{"formula": "ordered Hg0.5Zn0.5S", "sg": "R3m, #160", "xc": "r2SCAN meta-GGA", "lowest ω_opt(Γ) (< 0 if imaginary) [cm⁻¹]": 36.78, "average κL at 300 K [W/mK]": 1.872, "in-plane (⊥ c) lattice thermal conductivity at 300 K [W/mK]": 2.138, "average lattice thermal conductivity of the isotopically pure crystal at 300 K [W/mK]": 1.901}
{"formula": "V4SiS8", "sg": "F-43m, #216", "case": "on the lattice of V4SiSe8", "xc": "PET-OMat-S (machine-learned potential)", "lowest ω_opt(Γ) (< 0 if imaginary) [cm⁻¹]": 85.13}
{"formula": "Pd2CaAsP3", "sg": "Imm2, #44", "case": "-1.2% biaxial strain in the (001) plane", "xc": "PET-OMat-S (machine-learned potential)", "lowest ω_opt(Γ) (< 0 if imaginary) [cm⁻¹]": 11.85}
{"formula": "Ca2ICl3", "sg": "Cm", "xc": "rVV10", "lowest ω_opt(Γ) (< 0 if imaginary) [cm⁻¹]": 23.16}